[r²SCAN+SOC] rhombohedral SrCa₃MgIn₃ in #160: electronic density of states near the Fermi level (within about 0.4 eV) = 0.498 states/eV per atom
[HSE06] H₂P₂ZrO₆, sheet: ionization energy = 7.71 eV
[r2SCAN] triclinic CuAg₃Cd₂Ge₂Se₄Te₄ in #1: atomic volume = 28.3 Å³/atom
[HSE06+D3] tetragonal Ag₄Bi₃SbO₄S₄ in #107: atomic volume = 17.2 Å³/atom
[HISS] LaCo4B4 in P42/n, (001) surface, 7.5 Å film: electron work function = 3.51 eV
[MACE-MPA-0 (machine-learned potential)] orthorhombic In₆Ga₂As₄Sb₃P in #42: Hill-averaged shear modulus G_H = 21.09 GPa, E_Hill = 55.29 GPa, highest Γ-point phonon frequency of the simulation cell = 304.0 1/cm, formation energy referenced to the Pmm2 phases of In₃GaAs₂Sb₂ and In₃GaAs₂P₂ = 3.266 meV atom⁻¹, Poisson's ratio from the Hill-averaged bulk and shear moduli = 0.311, empirically estimated Vickers hardness = 3.184 GPa
[PBEsol] Au₂Cu₈Ge, (100) film, approximately 13 Å thick, indexed in the ordered unit cell, with Pt on the outermost Au sites: avg. NN distance r_NN = 2.515 Å, vertical distance between the top and bottom atoms = 10.38 Å, first-neighbor distance from a substitutional site to the film's host atoms = 2.509 Å
[mBEEF] tetragonal FeCo₂Ga in #123: electronic density of states near the Fermi level (within about 0.4 eV) = 0.495 states/eV per atom, spin polarization P close to the Fermi level = -14.12 %, maximum local spin moment = 2.889 μB
[HSE06] orthorhombic Cd₃Zn₂SeTe₄ in #44, (010) facet, 8.8 Å slab: calculated bandgap energy = 2.06 eV
[DD-r²SCANH] rock-salt PbSe, substitutional Hf on the Pb site, 6.25% Hf doping (remark: doubtful: a hybrid seldom loses a moment, so this one has probably kept a false state from its start): net spin magnetic moment per cell = 0.000 μB, maximum local spin moment = 0.000 μB
[r²SCAN+D3(BJ)+SOC] tetragonal Hf₄CN₃ in #123, (110) facet, 9.1 Å slab (remark: doubtful: it includes the strain energy of another functional's geometry): E_surf = 2.03 J/m^2
[PBEsol] tetragonal VPt₉Pd₂ in #123, substitutional Cr on the vanadium site, 1 in every 4 substituted (remark: doubtful): ΔE_sub = 1.02 eV
[r2SCAN] cubic Ba₂TiFeO₆ in #225, substitutional Zr on the Ti site, 1 in every 4 substituted: ΔE_sub = -1.10 eV
[SCAN+rVV10] hexagonal HfTi₆SiC₄ in #187, substitutional Ag on the Ti site (site 2 of 3), 1 in every 24 substituted (remark: doubtful: it includes the strain energy of another functional's geometry): ΔE_sub = 3.09 eV
[r2SCAN] CO2 in C2: mean separation ⟨d⟩ between carbon and its 4 closest neighbors = 1.395 Å
[SevenNet-l3i5 (machine-learned potential)] monoclinic CdHg₆Te₇ in #8, neutral Hg monovacancy (site 6 of 6), 42-atom supercell, referenced to the pure elements: ΔE_f = 0.79 eV
[PET-OMat-S (machine-learned potential)] TaSi2C3 in Cmc21 (remark: without LO-TO splitting): highest phonon wavenumber at q = 0 (without LO–TO splitting) = 814 1/cm
[r²SCAN+rVV10] Sc7NiBr12 in R-3, neutral Sc vacancy (next to 6 Br), 40-atom cell, from the pure elements (remark: doubtful: it includes the strain energy of another functional's geometry): ΔE_f = 1.33 eV
[PBEsol] rhombohedral MgBe₂Zn₂S₅ in #160: elastic-constant Debye temperature T_D = 412.4 K
[r2SCAN] monoclinic Ti₂V₃C₄ in #12, (001) facet, 6.3 Å slab: calculated bandgap energy = 0.00 eV
[PBEsol] AlGa3S6 in Cm: v_t (polycrystal) = 2.489 km/s, elastic-constant Debye temperature T_D = 284.7 K
[MACE-MPA-0 (machine-learned potential)] MnCoAl12 in Amm2, neutral Mn-on-Al antisite (next to 9 Al and 2 Co), 42-atom cell, from the pure elements: ΔE_f = -0.06 eV
[PBEsol] tetragonal Ag₉Cu in #83, (110) facet, 9.0 Å slab: E_surf = 1.27 J/m^2
[LDA] orthorhombic ScB₂C in #51, substitutional P on the C site, 1 in every 8 substituted: electronic density of states near the Fermi level (within about 0.4 eV) = 0.244 states/eV per atom